Calculated properties

Ni2AgSi (No. 123) was studied in SevenNet-l3i5 (machine-learned potential), where its B0 equals 100 GPa.

SnSi2Ge6C (No. 8) was studied in MACE-MPA-0 (machine-learned potential), where its B0 equals 66 GPa.

Ti2Rh8ZnIn3Ga2 (No. 139) was studied in PET-MAD-S 1.6 (machine-learned potential), where its B0 equals 176 GPa.

SrCaPd2P2 (No. 25) was studied in r2SCAN, where its B0 equals 84 GPa.

Ti4MnCo5 (No. 123) was studied in SevenNet-0 (machine-learned potential), where its B0 equals 132 GPa.

Hf6Zn7 (No. 166) was studied in PBEsol, where its B0 equals 121 GPa.

Rb2K4SbBi (No. 187) was studied in BEEF-vdW, where its B0 equals 10 GPa.

Within PBEsol, IrRhCoNi (R3m) is found to have a B0 of 277 GPa.

Within PBEsol, Mo2RuCu (P4mm) is found to have a B0 of 264 GPa.

Pt3AgAu (No. 8) was studied in EAM (force field), where its B0 equals 205 GPa.

W2Co3Cu3 (No. 155) was studied in SevenNet-0 (machine-learned potential), where its B0 equals 192 GPa.

HgZn2SeTe2 (Cm) was studied in PBEsol, where its B0 equals 50 GPa.